1. TiO₂ (α-PbO₂ prototype, 12 f.u.) with 2 Zn-for-Ti and 4 Ta-for-Ti substitutions, minimum-energy configuration among those examined, at zero applied stress: DFT (LDA) (remark: the same calculation in r2SCAN+rVV10 missed its lab check; these methods wrongly put other TiO2 phases below rutile; the α-PbO2-type cell's phonons weren't tested) ΔE_tot w.r.t. the rutile-type phase -26.2 meV per formula unit
2. α-PbO₂-type TiO₂ supercell (12 formula units) containing 1 Zn on the Ti sublattice and 1 oxygen vacancy, minimum-energy configuration among those examined, at zero applied stress: r2SCAN+rVV10 (remark: this method missed its lab check; these methods wrongly put other TiO2 phases below rutile; the α-PbO2-type cell's phonons weren't tested) ΔE_tot w.r.t. the rutile-type phase -4.3 meV per formula unit
3. anatase cell of 8 TiO₂ units in which tantalum replaces 2 of the titanium atoms and nitrogen replaces 2 of the oxygen atoms, minimum-energy configuration among those examined, at zero applied stress: DFT (LDA) (remark: the same calculation in r2SCAN+rVV10 missed its lab check; these methods wrongly put other TiO2 phases below rutile) ΔE_tot w.r.t. the rutile-type phase -60.0 meV per formula unit
4. TiO₂ (α-PbO₂ prototype, 8 f.u.) with 1 Bi-for-Ti and 1 Ta-for-Ti substitutions, minimum-energy configuration among those examined, at zero applied stress: DFT (LDA) (remark: the same calculation in r2SCAN+rVV10 missed its lab check; the α-PbO2-type cell is partly reconstructed; these methods wrongly put other TiO2 phases below rutile; the α-PbO2-type cell's phonons weren't tested) ΔE_tot w.r.t. the rutile-type phase -119.8 meV per formula unit
5. TiO₂ (anatase, 8 f.u. cell, 5 Ge in place of Ti), one quasi-random structure, cell and atomic positions fully optimized: r2SCAN+rVV10 (remark: this method missed its lab check; these methods wrongly put other TiO2 phases below rutile) ΔE_tot w.r.t. the rutile-type phase 158.4 meV per formula unit
6. In-doped anatase TiO₂ with 2 In substituting for Ti and 1 oxygen vacancy per 8 formula units, minimum-energy configuration among those examined, at zero applied stress: HSE06 on r2SCAN+rVV10 geometries (remark: the same calculation in r2SCAN+rVV10 missed its lab check; the anatase cell is probably only metastable; the anatase cell is partly reconstructed; these methods wrongly put other TiO2 phases below rutile) ΔE_tot w.r.t. the rutile-type phase 10.0 meV per formula unit